{"compound": "AcZn2PN4", "space_group": "I-42m", "method": "r2SCAN+SOC", "valence spin splitting [meV]": 1, "conduction spin splitting [meV]": 0.00}
{"compound": "LaAgGa2", "space_group": "Pnma, No. 62", "method": "DFT (r2SCAN)", "sunlight absorbed by an opaque piece [%]": 40, "daylight through a 10 nm film [%]": 14, "width of hyperbolic range [eV]": 0.00, "mean interband ε2 from 800 to 2500 nm": 39}
{"compound": "RbZnI3", "space_group": "Cmc21, No. 36", "method": "r2SCAN+rVV10", "electrons per atom (filled shells, Rb 4p)": 6.0, "band centre from the valence band top (filled shells, Rb 4p) [eV]": -10.22, "electrons per atom (filled shells, Zn 3d)": 10, "band centre from the valence band top (filled shells, Zn 3d) [eV]": -6.06, "electrons per atom (filled shells, I 5p)": 5.6, "band centre from the valence band top (filled shells, I 5p) [eV]": -1.28}
{"compound": "SiH4Se", "space_group": "Amm2, No. 38", "method": "r2SCAN+rVV10", "field gradient Vzz (Si) [×10²¹ V/m²]": -5.30, "field gradient's asymmetry (Si)": 0.96, "field gradient Vzz (Se) [×10²¹ V/m²]": -36.1, "field gradient's asymmetry (Se)": 0.45}
{"compound": "Mg14InSn", "space_group": "P4/mmm, No. 123", "method": "DFT (r2SCAN)", "electrons per atom (filled shells, Sn 5p)": 4.2, "band centre from the Fermi level (filled shells, Sn 5p) [eV]": -2.78}
{"compound": "In2TiCl5", "space_group": "Cm, No. 8", "method": "hybrid DFT (HSE06)", "sizes of the largest moments within atomic spheres (Ti) [μB]": 0.80}
{"compound": "YNiP", "space_group": "P-6m2, No. 187", "method": "DFT (r2SCAN)", "states at the Fermi level per eV per atom of its element (Y 4d)": 0.77, "states at the Fermi level per eV per atom of its element (Ni 3d)": 0.38, "states at the Fermi level per eV per atom of its element (P 3p)": 0.18}
{"compound": "ScAu", "space_group": "Pnma, No. 62", "method": "DFT (r2SCAN)", "unscreened plasma energy of free electrons [eV]": 2.96, "least unscreened plasma energy over polarisations [eV]": 2.41, "lowest plasmon [eV]": 11.89, "plasmonic quality −ε1/ε2 at 633 nm": 0.19, "sunlight absorbed by an opaque piece [%]": 44, "daylight through a 10 nm film [%]": 36}
{"compound": "LuRuB4", "space_group": "Pbam, No. 55", "method": "DFT (r2SCAN)", "nearest neighbours (B–B) [Å]": 1.72, "nearest neighbours (Ru–B) [Å]": 2.23, "nearest neighbours (Lu–B) [Å]": 2.59}
{"compound": "Y4CuSe2S", "space_group": "P2/m, No. 10", "method": "DFT (r2SCAN)", "elastic constant (C44) [GPa]": 50.9, "elastic constant (C55) [GPa]": 50.3, "elastic constant (C66) [GPa]": 41.8, "elastic constant (C15) [GPa]": -18.5, "elastic constant (C25) [GPa]": 24.3, "elastic constant (C35) [GPa]": -1.1}
{"compound": "SrY2S4", "space_group": "Fd-3m, No. 227", "method": "hybrid DFT (HSE06)", "theoretical band gap [eV]": 3.51, "lab value": "SrY2S4 (orthorhombic, Pnma): band gap = 3.1 eV"}
{"compound": "CaNbVIr2", "space_group": "I-4m2", "method": "DFT (r2SCAN)", "permittivity at 633 nm (ε1)": 6.1, "permittivity at 633 nm (ε2)": 17}
{"compound": "MoGeAs", "space_group": "C2/m", "method": "DFT (r2SCAN)", "absorption of a small sphere in water (400 to 700 nm) [μm²/μm³]": 5.8, "absorption of a small sphere in water (700 to 1350 nm) [μm²/μm³]": 3.0}
{"compound": "La2PdZn7", "space_group": "P-4m2", "method": "DFT (r2SCAN)", "electrons per atom (filled shells, Zn 3d)": 10, "band centre from the Fermi level (filled shells, Zn 3d) [eV]": -7.32}
{"compound": "In2AmTe4", "space_group": "Cccm, No. 66", "method": "r2SCAN+rVV10", "volume [Å³ per atom]": 34.2}
{"compound": "TiTaSbO6", "space_group": "P-1, No. 2", "method": "DFT (r2SCAN)", "mean electron effective mass [electron masses]": 4.30}
{"compound": "C7H7N3OS", "space_group": "P-1, No. 2", "method": "r2SCAN+rVV10", "electrons per atom (filled shells, N 2p)": 3.4, "band centre from the valence band top (filled shells, N 2p) [eV]": -4.50, "electrons per atom (filled shells, S 3p)": 3.8, "band centre from the valence band top (filled shells, S 3p) [eV]": -3.58}
{"compound": "Cs2RuCl6", "space_group": "Fm-3m, No. 225", "method": "r2SCAN+rVV10", "net magnetic moment [μB per atom]": 0.00}
{"compound": "B6Sb", "space_group": "R-3m, No. 166", "method": "DFT (r2SCAN)", "theoretical band gap [eV]": 2.29}
{"compound": "LaRuAl11", "space_group": "C2/m, No. 12", "method": "DFT (r2SCAN)", "resistivity times mean free path along worst axis [×10⁻¹⁶ Ω m²]": 20.0}
{"compound": "Na2Sc(CO3)(PO4)", "space_group": "P21/m, No. 11", "method": "DFT (r2SCAN)", "energy above hull [meV/atom]": 20, "cohesive energy [eV/atom]": 5.61, "density [g/cm³]": 2.60}
{"compound": "La6Ru3Te", "space_group": "P21/m, No. 11", "method": "DFT (r2SCAN)", "nearest neighbours (La–Ru) [Å]": 2.60, "nearest neighbours (La–Te) [Å]": 3.38}
{"compound": "Li3ErY2Te6", "space_group": "C2/m, No. 12", "method": "r2SCAN+rVV10 shifted to the HSE06 gap", "refractive index at 589 nm (perpendicular to the ab plane)": 2.94, "refractive index at 589 nm (along b)": 3.18, "refractive index at 589 nm (along a)": 3.18}
{"compound": "AgMg3Cl8", "space_group": "C2/m, No. 12", "method": "r2SCAN+rVV10", "field gradient Vzz (Ag) [×10²¹ V/m²]": -11.8, "field gradient's asymmetry (Ag)": 0.06}
{"compound": "CaGa6", "space_group": "P4/mmm", "method": "DFT (r2SCAN)", "states at the Fermi level [per eV per atom]": 0.27}
{"compound": "HfZr4Ge4", "space_group": "P41212, No. 92", "method": "DFT (r2SCAN)", "mean Bader charge (Hf) [e]": 1.15, "mean Bader charge (Zr) [e]": 1.34, "mean Bader charge (Ge) [e]": -1.62}
{"compound": "Fe2TiO4", "space_group": "C2/c", "method": "r2SCAN+U shifted to the HSE06 gap", "theoretical onset above band gap [eV]": 0.73, "onset of direct absorption at 10 per μm [eV]": 2.35, "direct absorption at 589 nm [per μm]": 3.3, "efficiency of an ideal solar cell 0.5 μm thick by direct absorption [%]": 17.7}
{"compound": "SrMg2ZnSn", "space_group": "I4mm, No. 107", "method": "DFT (r2SCAN)", "nearest neighbours (Zn–Sn) [Å]": 2.66, "nearest neighbours (Mg–Zn) [Å]": 2.83, "nearest neighbours (Sr–Sn) [Å]": 3.49}
{"compound": "melilite-type Pb2ZnSi2O7", "method": "DFT (r2SCAN)", "formation energy [eV per atom]": -2.25}
{"compound": "Na3NpSb3Se8", "space_group": "R-3m, No. 166", "method": "r2SCAN+rVV10", "volume [Å³ per atom]": 27.1}
{"compound": "Sc6SnSi2Se3", "space_group": "C2/m, No. 12", "system": "Mössbauer hyperfine parameters of 119Sn", "method": "DFT (r2SCAN)", "isomer shift against CaSnO3 or SnO2 (Sn) [mm/s]": 2.02, "quadrupole splitting (Sn) [mm/s]": -0.87, "field gradient Vzz (Sn) [×10²¹ V/m²]": 9.27, "field gradient's asymmetry (Sn)": 0.92}
{"compound": "Ru5Si3", "space_group": "Pbam", "method": "DFT (r2SCAN)", "states at the Fermi level [per eV per atom]": 0.66}